Computed values

TPSS predicts that barium cuprate [Cmcm, no. 63] has a density of states within about 0.2 eV of the Fermi energy of 0.181 states/eV per atom. DFT-PBEsol predicts that LiAu2CuSe2 [P-6m2, no. 187] (on the lattice of LiAg2CuSe2) (remark: doubtful) has a density of states within about 0.2 eV of the Fermi energy of 0.185 states/eV per atom. DFT-PBEsol gives MoPdGe [P-62m] a density of states within about 0.2 eV of the Fermi energy of 0.861 states/eV per atom. DFT-PBE predicts that FeCr2Se4 [C2/m, no. 12] (+3% biaxial strain in the (010) plane) has a density of states within about 0.2 eV of the Fermi energy of 0.947 states/eV per atom. DFT-PBE gives CoNiB2 [Pmn21, no. 31] (-1% uniaxial strain along [100]) a density of states within about 0.2 eV of the Fermi energy of 0.455 states/eV per atom, a strain energy per atom of 0.678 meV atom⁻¹ and a uniaxial tensile stress (negative in compression) of -2.989 GPa. DFT-PBE predicts that VPtSi [F-43m, no. 216] has a density of states within about 0.2 eV of the Fermi energy of 0.769 states/eV per atom, an average v_F of 1.593 10⁵ m/s, a spin polarization near the Fermi level of 96.71 % and a maximum local spin moment of 0.973 μB. DFT-PBEsol predicts that Mn2AlC2 [Cmmm, no. 65] (on the lattice of Mn2AlB2) has a density of states within about 0.2 eV of the Fermi energy of 0.517 states/eV per atom, a spin polarization near the Fermi level of 18.06 % and a maximum local spin moment of 1.389 μB. DFT-PBEsol predicts that InGaPSb [P3m1] (+3% shear strain between [1-100] and [11-20]) has a density of states within about 0.2 eV of the Fermi energy of 0.179 states/eV per atom, an average v_F of 3.500 10⁵ m/s, a strain energy per atom of 1.310 meV atom⁻¹ and a shear stress τ of 0.541 GPa. WC predicts that CaMgNb2P4 [P4/mmm, no. 123] (on the lattice of CaMgTi2P4) (remark: doubtful) has a density of states within about 0.2 eV of the Fermi energy of 0.356 states/eV per atom. DFT-PBEsol gives HfVO4 [I-4m2] (started as Imm2) a density of states within about 0.2 eV of the Fermi energy of 0.552 states/eV per atom, a spin polarization near the Fermi level of 94.27 %, a maximum local spin moment of 0.995 μB and a relative energy vs. the I-4m2 polymorph of 0.16 meV atom⁻¹. DFT-PBE predicts that BaLaTi2O6 [Fm-3m, no. 225] (+2.25% shear strain between [001] and [110]) has a density of states within about 0.2 eV of the Fermi energy of 0.245 states/eV per atom. DFT (LDA) gives CsCl-type AuLi a density of states within about 0.2 eV of the Fermi energy of 0.250 states/eV per atom. DFT-PBE predicts that NbRuB [P-62m, no. 189] (remark: doubtful) has a density of states within about 0.2 eV of the Fermi energy of 0.653 states/eV per atom. revPBE predicts that MnFe2Ni [P4/mmm, no. 123] (+2% uniaxial strain along [001]) (remark: doubtful) has a density of states within about 0.2 eV of the Fermi energy of 0.974 states/eV per atom, an average v_F of 3.338 10⁵ m/s, a spin polarization near the Fermi level of 10.09 % and a maximum local spin moment of 1.757 μB. DFT-PBE predicts that β-tin (-0.8% uniaxial strain along [110]) has a density of states within about 0.2 eV of the Fermi energy of 0.500 states/eV per atom, an average v_F of 12.39 10⁵ m/s, a strain energy per atom of 0.310 meV atom⁻¹ and a uniaxial tensile stress (negative in compression) of -0.493 GPa. WC predicts that LiCuAl2 [Fm-3m, no. 225] has a density of states within about 0.2 eV of the Fermi energy of 0.224 states/eV per atom and an average v_F of 8.894 10⁵ m/s.